Calculated properties

* clean GaAs(001)-c(4×4)β, strained by +3.0% in its plane, neutral Sb atom on As's site, 1.35 nm² cell: rev-vdW-DF2//r2SCAN+rVV10 (remark: r2SCAN+rVV10 missed its lab check) segregation energy from the eighth atomic layer to the top atomic layer (negative if favourable) -0.64 eV, segregation energy from the eighth atomic layer to the second atomic layer (a fourfold site next to two anions) (negative if favourable) -0.29 eV, segregation energy from the eighth atomic layer to the second atomic layer (a threefold site next to one anion) (negative if favourable) -0.40 eV, segregation energy from the eighth atomic layer to the fourth atomic layer (negative if favourable) -0.16 eV, segregation energy from the eighth atomic layer to the sixth atomic layer (negative if favourable) 0.03 eV